Simulation summary

Task: estimate the LDA result for orthorhombic hafnium titanium niobium nitride (HfTi2NbN4) [Pmm2].
Answer: density of electronic states g(E) within roughly 0.2 eV on either side of the Fermi level 0.399 states/eV per atom

Q: What does r2SCAN give for tetragonal lithium antimonide (LiSb) [P4/mmm]?
A: The density of electronic states g(E) within roughly 0.2 eV on either side of the Fermi level is 0.269 states/eV per atom, the Fermi-surface average of vF is 13.79 10⁵ m/s, the VRH shear modulus G is 16.59 GPa, the Hill-averaged Young's modulus is 44.14 GPa, the elastic constant C11 is 132.2 GPa and the elastic constant C12 is 4.80 GPa.

Task: estimate the rSCAN result for orthorhombic gold tin antimonide (AuSn8Sb) [C222].
Answer: density of electronic states g(E) within roughly 0.2 eV on either side of the Fermi level 0.452 states/eV per atom

Q: What does revTPSS give for tetragonal ZrCd2 intermetallic [I4/mmm] (biaxial ε∥ = +3%, (001) plane)?
A: The density of electronic states g(E) within roughly 0.2 eV on either side of the Fermi level is 0.699 states/eV per atom and the Fermi-surface average of vF is 4.907 10⁵ m/s.

Q: What does LDA+SOC give for rock-salt AlAs [Fm-3m]?
A: The density of electronic states g(E) within roughly 0.2 eV on either side of the Fermi level is 0.399 states/eV per atom and the Fermi-surface average of vF is 7.262 10⁵ m/s.

Task: estimate the PBE result for rhombohedral zirconium tantalum carbide (ZrTaC2) [R-3m] (sheared by +1.2% between the [0001] and [1-100] axes).
Answer: density of electronic states g(E) within roughly 0.2 eV on either side of the Fermi level 0.293 states/eV per atom, Fermi-surface average of vF 7.136 10⁵ m/s, strain-induced change in total energy 1.243 meV per atom and shear component of the stress tensor 2.722 GPa

Task: estimate the PBE result for tetragonal Pd3Cu intermetallic [I4/mmm].
Answer: density of electronic states g(E) within roughly 0.2 eV on either side of the Fermi level 1.262 states/eV per atom and Fermi-surface average of vF 2.439 10⁵ m/s

Task: estimate the LDA result for hexagonal WPI [P-6m2].
Answer: density of electronic states g(E) within roughly 0.2 eV on either side of the Fermi level 0.568 states/eV per atom